DFT results

Q: What does SevenNet-l3i5+D3(BJ) (machine-learned potential) give for tetragonal Ba3CaZr4O12 (P-42m, no. 111)?
A: The frequency of the highest optical mode at Γ in the computed cell is 792.8 cm-1.

Task: estimate the DFT (PBEsol) result for Li4Ti2SiGeO10 (P-4m2).
Answer: frequency of the highest optical mode at Γ in the computed cell 935.0 cm-1 and hole conductivity effective mass (directional harmonic mean) 1.520 mₑ

Q: What does GFN1-xTB (tight binding) give for monoclinic InGa2Al3P6 (Cm, no. 8)?
A: The frequency of the highest optical mode at Γ in the computed cell is 392.9 cm-1.

Q: What does DFT (PBEsol) give for hexagonal NaBaBi (P-62m, no. 189)?
A: The frequency of the highest optical mode at Γ in the computed cell is 170.9 cm-1.

Q: What does SevenNet-0+D3(BJ) (machine-learned potential) give for orthorhombic ordered Sn0.5Si0.5O2 (Pnc2, no. 30) (remark: doubtful: it relaxed to a cell whose proportions differ from the given one's by over 8%)?
A: The frequency of the highest optical mode at Γ in the computed cell is 880.6 cm-1 and the mixing enthalpy with respect to Pbcn SnO2 and Pbcn SiO2 is 109.9 meV/atom.

Task: estimate the DFT (r2SCAN) result for monoclinic Mg3As2 (C2/m, no. 12).
Answer: frequency of the highest optical mode at Γ in the computed cell 356.8 cm-1

Task: estimate the DFT (PBE) result for KNaNiF6 (F-43m).
Answer: frequency of the highest optical mode at Γ in the computed cell 619.9 cm-1

Q: What does r2SCAN+D3(BJ) give for triclinic ordered Al0.25In0.75Se (P1, no. 1)?
A: The frequency of the highest optical mode at Γ in the computed cell is 329.5 cm-1.

Q: What does DFT (PBE) give for orthorhombic RbNa2BO3 (Pmmn, no. 59)?
A: The frequency of the highest optical mode at Γ in the computed cell is 1195 cm-1.

Task: estimate the PET-OMAD-S (machine-learned potential) result for trigonal B2NSb (P3m1, no. 156).
Answer: frequency of the highest optical mode at Γ in the computed cell 967.5 cm-1

Q: What does DFT (PBE) give for trigonal K6SO5 (P31m, no. 157)?
A: The frequency of the highest optical mode at Γ in the computed cell is 763.5 cm-1.

Q: What does DFT (PBEsol) give for minrecordite (CaZnC2O6)?
A: The frequency of the highest optical mode at Γ in the computed cell is 1413 cm-1 and the mixing enthalpy with respect to R-3c CaCO3 and R-3c ZnCO3 is 0.966 meV/atom.

Task: estimate the DFT (PBEsol) result for monoclinic Li2Ga2SeS3 (Cm, no. 8).
Answer: frequency of the highest optical mode at Γ in the computed cell 488.6 cm-1 and mixing enthalpy with respect to R3m LiGaS2 and R3m LiGaSe2 25.60 meV/atom

Task: estimate the DFT (r2SCAN) result for rhombohedral SrTiO3 (R3m, no. 160).
Answer: frequency of the highest optical mode at Γ in the computed cell 843.9 cm-1

Task: estimate the DFT (PBEsol) result for rhombohedral GaAlO3 (R32, no. 155).
Answer: frequency of the highest optical mode at Γ in the computed cell 699.7 cm-1

Q: What does MACE-MPA-0 (machine-learned potential) give for rhombohedral KLiBi2O6 (R32, no. 155)?
A: The frequency of the highest optical mode at Γ in the computed cell is 643.9 cm-1.

Task: estimate the DFT (PBEsol) result for Li4Cu3AgS4 (I-42m).
Answer: frequency of the highest optical mode at Γ in the computed cell 446.6 cm-1 and mixing enthalpy with respect to P42/mmc LiCuS and P42/mmc LiAgS 3.496 meV/atom

Task: estimate the PET-OMat-S+D3(BJ) (machine-learned potential) result for Li2Sc2TeSe3 (R3m).
Answer: frequency of the highest optical mode at Γ in the computed cell 370.3 cm-1

Task: estimate the AM05 result for zinc blende Si0.5Ge0.5.
Answer: frequency of the highest optical mode at Γ in the computed cell 411.4 cm-1 and enthalpy of mixing ΔH_mix with respect to pure Fd-3m germanium and Fd-3m silicon 20.56 meV/atom

Task: estimate the PET-OMAD-S (machine-learned potential) result for cubic ordered Si0.5Sn0.5 (F-43m, no. 216).
Answer: frequency of the highest optical mode at Γ in the computed cell 346.8 cm-1

Task: estimate the SevenNet-l3i5 (machine-learned potential) result for orthorhombic Pb4HfZrSn2O12 (Amm2, no. 38).
Answer: frequency of the highest optical mode at Γ in the computed cell 776.7 cm-1

Task: estimate the PET-OMat-S (machine-learned potential) result for rhombohedral Al3GaP2As2 (R3m, no. 160).
Answer: frequency of the highest optical mode at Γ in the computed cell 439.8 cm-1

Task: estimate the PET-MAD-S 1.6 (machine-learned potential) result for monoclinic SnCN2H5IBr2 (Pm, no. 6).
Answer: frequency of the highest optical mode at Γ in the computed cell 3599 cm-1

Q: What does DFT (PBEsol) give for HfZrSi2O8 (I-4m2)?
A: The frequency of the highest optical mode at Γ in the computed cell is 1010 cm-1 and the mixing enthalpy with respect to I41/amd HfSiO4 and I41/amd ZrSiO4 is 0.098 meV/atom.